A (0 1 0) slab of orthorhombic Ga2AlAs2Sb (Imm2) (4.1 Å film) was studied in GGA-PBEsol, where its E_vac − E_VBM equals 4.97 eV.

monoclinic Pt2Li3AgH4 (C2) was studied in GGA-PBEsol (remark: doubtful), where its average distance from Li to the nearest atom equals 2.125 Å.

A neutral Nb vacancy in orthorhombic K3TaNb2O9 (Amm2) (30-atom cell, from the pure elements) was studied in r²SCAN (remark: doubtful: it includes the strain energy of another functional's geometry), where its energy of formation equals 15.01 eV.

Within PET-MAD-S 1.6 (machine-learned potential), As substituting for Se (next to 3 Hf) in TaHfSe4 (P-6m2) (1 in 16) (remark: doubtful: it includes the strain energy of another functional's geometry) is found to have a substitutional energy of 2.10 eV.

rock-salt ZrN (Fm-3m) was studied in SCAN, where its electronic DOS in a window of about ±0.4 eV centered on the Fermi energy equals 0.304 states/eV per atom.

HfSi2N4 (R3m) was studied in GGA-PBEsol (remark: doubtful), where its ΔHf equals -1.13 eV per atom.

Within GGA-PBEsol, a (1 0 0) slab of tetragonal SrLaGaO4 (I4mm) (7.7 Å film) is found to have an average nearest-neighbor distance of 2.109 Å, a height difference between the highest and lowest nuclei in the film of 6.233 Å and a minimum interatomic distance of 1.924 Å.

Within r²SCAN, Sn substituting for Ga (site 1 of 2) in trigonal InGa2P3 (P3m1) (1 in 8) (remark: doubtful) is found to have a substitutional energy of 1.76 eV.

In experiments on SiO2 (phase not stated), the electron affinity is 0.9 eV. A (1 0 0) slab of low cristobalite (SiO2) (7.5 Å film) was studied in HSE, where its CBM depth below vacuum equals 1.77 eV.

H-phase Ti2AlN was studied in LDA, where its electronic DOS in a window of about ±0.4 eV centered on the Fermi energy equals 0.451 states/eV per atom.

A sheet of Zr3TiS8 was studied in HSE, where its E_vac − E_VBM equals 6.88 eV.

Within r²SCAN, the (100) surface of NbWO4 (Cmmm) (3.5 Å film) is found to have an electronic DOS in a window of about ±0.2 eV centered on the Fermi energy of 0.555 states/eV per atom.

Within r²SCAN, a neutral Ca vacancy in rutile-type CaBr2 (P4_2/mnm) (24-atom cell) is found to have a M_tot per cell of 1.944 μ_B and a highest spin magnetic moment among all atomic sites of 0.178 μ_B.

Within r²SCAN, a neutral F interstitial defect in ilmenite-type ZnGeO3 (40-atom cell) is found to have a M_tot per cell of 1 μ_B and a highest spin magnetic moment among all atomic sites of 0.251 μ_B.

Within BLYP, a (11-20) slab of rhombohedral PbSnTe2 (R-3m) (9.2 Å film) is found to have a CBM depth below vacuum of 3.63 eV.

Within GGA-PBE, a (11-20) slab of trigonal MoSi3C4 (P3m1) (4.7 Å film) is found to have a workfunction of 4.83 eV.